DFT results

We ran HSE06 on r2SCAN geometries on a metal with a share of the trapped electrons at an O vacancy holding one H (charge -1; with two electrons trapped on metals) in amorphous InGaZnO4 of low density (5.24 g/cm³) (remark: such values missed their lab check; a learned potential made the glass; some sites may ionize in a larger cell; most sites are probably less stable than at charge +1) and found that its average absolute value of e²qQ/h (C_Q) for ⁶⁷Zn at 8 such sites occupied by zinc is 23.2 MHz, its ⁶⁷Zn NMR quadrupolar coupling magnitude abs(C_Q), lowest of 8 Zn sites is 9.3 MHz, its maximum absolute nuclear quadrupole coupling constant C_Q of zinc-67 among 8 sites where that atom is zinc is 47.5 MHz, its 1σ width of the distribution of zinc-67 quadrupolar coupling (C_Q) magnitudes over 8 Zn sites is 13.2 MHz, its absolute ⁷¹Ga C_Q (mean of 7 sites where that metal is Ga) is 23.0 MHz and its minimum magnitude of C_Q(⁷¹Ga) over 7 such Ga sites is 8.6 MHz.

When the etch step (*Si)(*SiH)SiCl2 + HCl(g) → (*SiH)SiCl3 + *SiH (HCl breaking the Si-Si back bond; once the site has reacted with 1 HCl) on slab of Si(110) whose top-layer atoms are each capped with one H (lateral cell size: 1.25 nm²) is calculated with r2SCAN+rVV10 (remark: its k-points omit Γ, so the gap may be too wide), the pre-reaction highest occupied energy level of the slab with respect to vacuum is -5.55 eV and the lowest unoccupied level of the slab relative to the vacuum level before reaction is -3.52 eV.

We ran HSE06 ΔSCF on r2SCAN geometries on an In atom (with a share of the trapped electrons; neighbours O at 2.09, 2.20 and 2.27 Å; nearest metal In at 3.09 Å; 1.62 Å from the defect) at an O vacancy (charge 0; the missing O was bonded to 4 In; nearest metals In at 1.6 Å, In at 2.1 Å, In at 2.1 Å and In at 2.7 Å) in amorphous In2O3 (remark: not checked against measurements; a learned potential made the glass; it may ionize in a larger cell) and found that its E_B(In 3d) − ⟨E_B(In 3d, defect-free film)⟩ is -0.38 eV.

We ran r2SCAN with a full core hole on an O atom (neighbours Zn at 1.93 Å (which has 5 O), In at 2.16 Å (6 O), In at 2.22 Å (6 O), In at 2.41 Å (6 O)) in amorphous In-Ga-Zn-O (In:Ga:Zn = 5:1:6) (quenched sample no. 4, free of defects, convolved with a 1 eV broadening function, energies calibrated on the observed peak of ZnO) (remark: such values missed their lab check; a learned potential made the glass) and found that its onset energy of the oxygen K-edge NEXAFS spectrum at the 0.25 Mb level is 531.60 eV, its normalized first moment of the O K-edge XAS spectrum over 528–548 eV is 538.28 eV, its energy position of peak 1 of 2 in the O K-edge X-ray absorption near-edge structure is 533.6 eV and its position of the 2nd of 2 oxygen K-edge absorption peaks is 538.4 eV.

We ran ωB97M-V//ωB97X-D3(BJ) on the gas-phase dissociation InMe(vinyl)⁻ → In(vinyl) + CH3⁻ (remark: not checked against measurements) and found that its D(0 K) is 2.44 eV.

We ran transition-state theory on PBE0-D3(BJ)//ωB97M-V on the gas-phase reaction CoHI → Co + HI (remark: not checked against measurements; the saddle lies below the separated products; spin-orbit coupling is treated only roughly) and found that its log10 of the high-pressure-limit unimolecular rate constant k∞ in s⁻¹ at 200 °C is -8.7, its log10 of the high-pressure-limit unimolecular rate constant k∞ in s⁻¹ at 300 °C is -4.6 and its log10 of the high-pressure-limit unimolecular rate constant k∞ in s⁻¹ at 400 °C is -1.8.

When adsorbed CCCHCHC(C)CC on Ru(10-15) is calculated with rev-vdW-DF2, the d(C_ads–Ru_surf), shortest is 2.00 Å and the longest C-C bond length in the adsorbate is 1.46 Å.

When near-interface V_N, SiO2 on the polar faces of GaN (1.3 Å into the GaN from interface 1, the Ga face, (0001), of GaN against SiO2, at a site bonded to 4 Ga, Fermi level at the VBM of GaN, against N2 molecules) is calculated with r2SCAN meta-GGA (remark: one site in one model; the defect moves or rebonds away from this site; includes a wider rearrangement of the stack; not checked against measurements), the E^f (q = 0) is 2.97 eV and the E^f (q = -1) is 5.44 eV.

When TiCl4 adsorbed on the clean C54 TiSi2(001) surface (coverage 0.64 per nm², reacted: split into TiCl3 (on Si and Ti) and Cl (on Ti), 1 Ti-Cl bond opened) is calculated with rev-vdW-DF2 (remark: not checked against measurements; the thin slab distorts; the surface is metastable, as it has a lower form), the energy of reactive adsorption from the gas phase, negative for exothermic adsorption is -4.21 eV.

We ran binary-encounter-Bethe (BEB) theory on Hartree-Fock orbitals with an ωB97M-V threshold on gaseous PtO(OH)2 (name: dihydroxooxoplatinum) (remark: not checked against measurements; Hartree-Fock's electronic state may differ from DFT's) and found that its 70 eV total electron ionisation (EI) cross-section is 9.24 Å², its 100 eV total electron ionisation (EI) cross-section is 9.53 Å², its 200 eV total electron ionisation (EI) cross-section is 8.29 Å², its 500 eV total electron ionisation (EI) cross-section is 5.25 Å² and its 1000 eV total electron ionisation (EI) cross-section is 3.28 Å².

We ran PBE0-D3(BJ)//ωB97X-D3(BJ) on Ga(AsH3)⁺ formation from gas-phase GaH(AsH3) (e⁻ + GaH(AsH3) → Ga(AsH3)⁺ + H + 2e⁻) (remark: not checked against measurements) and found that its thermodynamic threshold (T = 0 K) is 8.13 eV.

We ran scalar-relativistic MP2 on an isolated pair of neutral Cu and Sn atoms (lowest electronic state found, relative to the separate atoms) (remark: not checked against measurements) and found that its interaction energy at a separation of 1.4 Å is 23.69 eV, its interaction energy at a separation of 1.5 Å is 14.45 eV, its interaction energy at a separation of 1.6 Å is 8.537 eV, its interaction energy at a separation of 1.8 Å is 1.943 eV, its interaction energy at a separation of 2 Å is -0.762 eV and its interaction energy at a separation of 2.2 Å is -1.730 eV.

We ran r2SCAN+rVV10 on a slab model of the antipolar orthorhombic Pbca Hf0.5Zr0.5O2 (010) surface (free-standing, 6 cation layers) (bare slab biaxially strained by +3%, Hf and Zr on alternating cation planes, indices based on a 10.0 × 5.2 × 5.1 Å unit cell) (remark: not checked against measurements) and found that its bulk stress σ_xx at the same strain (x along the 5.21 Å in-plane cell edge, tension positive) is 12.83 GPa, its tension-positive in-plane stress of the strain-matched bulk at right angles to the 5.21 Å cell edge is 11.96 GPa and its magnitude of the in-plane shear stress along the 5.21 Å cell edge in the bulk crystal at the same strain is 0.00 GPa.

We ran r2SCAN-D4//ωB97X-D3(BJ) on the gas-phase ion-pair formation e⁻ + TiCpBr3 → TiCpBr2⁺ + Br⁻ + e⁻ (remark: not checked against measurements) and found that its thermodynamic threshold (T = 0 K) is 7.33 eV.

We ran r2SCAN+rVV10//rev-vdW-DF2 on the surface reaction C5H5* + O* → cyclo[CCHCHCHCH]* + OH* over Mo(111) (remark: the same calculation in rev-vdW-DF2 missed its lab check; the barrier may be far too high, as the path may not begin at the reactant's lowest pose) and found that its activation energy relative to the separately adsorbed reactants is 1.40 eV.

When a Zn atom (bonded to 3 O and 1 H; to 4 O without the defect; 1.67 Å from the defect) at an O vacancy holding one H (charge -1; as H on metal; the missing O was bonded to 1 Ga and 2 Zn; nearest metals Zn at 1.6 Å, Zn at 1.7 Å, Zn at 2.1 Å, Zn at 2.2 Å and Zn at 3.3 Å) in amorphous In-Ga-Zn-O (In:Ga:Zn = 1:1:4) is calculated with r2SCAN meta-GGA (remark: not checked against measurements; a learned potential made the glass; it may ionize in a larger cell; metals trap two of the electrons, and in HSE06 such forms are almost never as stable as charge +1; includes a lasting rearrangement of the glass; without the cell's charged background, about 0.2 eV higher per unit of positive charge; with the core hole its sign may differ), the initial-state ΔBE(Zn 1s) vs. the Zn mean in the defect-free film is 0.97 eV and the Zn 1s binding energy shift without final-state effects, relative to the same atom in the absence of the defect is 1.15 eV.

We ran transition-state theory on ωB97M-V//r2SCAN+rVV10 on the ligand transfer F* + SiBr4 → Br* + SiFBr3, which hands Br to a top Zn atom (originally bonded to 4 F and 1 O) on (10-10) surface of fluorinated wurtzite-type ZnO, 11.9 F atoms/nm² (in-plane supercell area: 1.34 nm2) (remark: r2SCAN+rVV10 missed its lab check on barriers; the surface is metastable, as it has a lower form) and found that its log10 of the rate in s⁻¹ at which a free site reacts over the barrier with the gas at 1 Torr, 150 °C is 1.5, its log10 of the rate in s⁻¹ at which a free site reacts over the barrier with the gas at 1 Torr, 250 °C is 1.3, its log10 of the rate in s⁻¹ at which a free site reacts over the barrier with the gas at 1 Torr, 350 °C is 1.2, its log10 of the surface reaction rate constant in s⁻¹ at 150 °C, from the adsorbed state is 7.1, its log10 of the surface reaction rate constant in s⁻¹ at 250 °C, from the adsorbed state is 8.0 and its log10 of the surface reaction rate constant in s⁻¹ at 350 °C, from the adsorbed state is 8.7.

We ran CCSD(T)//PBE0-D3(BJ) on the gas-phase reaction Ge(OtBu)2 → Ge(OH)(OtBu) + Me2C=CH2 (remark: not checked against measurements) and found that its reaction enthalpy ΔH_r at T = 298 K is 55.7 kJ mol⁻¹.

We ran r2SCAN + one-dimensional multiphonon theory with HSE06 coupling on a vacancy on the carbon sublattice (V_{C}) in 4H-SiC (quasi-cubic C site, spin moment 0 μB in charge state +2 and 1 μB in charge state +1) (remark: from an extrapolated curve; other routes probably dominate; such values missed their lab check badly, and real capture can be far faster) and found that its direct multiphonon-emission cross section for conduction-band electron capture at 300 K, q = +2 is 1.5e-18 cm².

When the reaction Si-O + H2O → Si-OH + H-O of one molecule with one Si-O bond in amorphous silicon oxycarbide with 9% C and no H (modelled as Si42C10O64) (lowest found in a search over such bonds) is calculated with rev-vdW-DF2 on r2SCAN+rVV10 geometries (remark: barely checked against measurements; the glass is a bond-switching model; probably about 0.2 eV too low, to judge by coupled cluster on molecules), the energy of the transition state with respect to the separated reactants (free molecule and glass) is -0.04 eV.

When the second transition state in the aqueous cleavage of the Si-Si bond of Si(OH)F2-SiH3 (a cluster model of silicon) by OH⁻ (3 further explicit waters, etchant at 1 mol/L, associative path; at this point: Si-Si breaks and H transfer) is calculated with B3LYP-D4/C-PCM, the silicon–silicon separation along the bond to the leaving group is 3.152 Å and the imag. freq. (abs. value) is 177 1/cm.

We ran HSE06 hybrid DFT on an H at an O vacancy site in amorphous Ga Zn oxide with Ga and Zn in the atomic ratio 1:1 (avg. of 9 sites, NN = 2 Ga + 1 Zn, ε_F at CBM, vs. 1/2 O2 and 1/2 H2) (remark: a learned potential made the glass; not checked against measurements) and found that its defect formation energy E^f[X^q] for q = +1 is 4.04 eV.

When Mo on Hf's site in a stack of monoclinic HfO2(010) between Mo(110) electrodes with 5.6 more O per nm² (interface 1, m-HfO2 side, 3.2 Å from the electrode's surface plane, site bonded to 7 O, 9.4×10¹³ /cm²) is calculated with HSE06 hybrid DFT (remark: one site in one model; a hybrid's energy for a metal is a doubtful reference; not checked against measurements), the formation energy at the electrode's Fermi level (against bcc Mo and hcp Hf) is 5.45 eV.

We ran r2SCAN+rVV10//rev-vdW-DF2 on HCl adsorbed on Si-terminated MnP-type RhSi(011) (axes b < a < c) (remark: the same calculation in rev-vdW-DF2 missed its lab check on binding energies) and found that its harmonic-oscillator adsorption free energy at 10 Pa, 200 °C is 0.59 eV, its harmonic-oscillator adsorption free energy at 10 Pa, 300 °C is 0.78 eV and its harmonic-oscillator adsorption free energy at 10 Pa, 400 °C is 0.98 eV.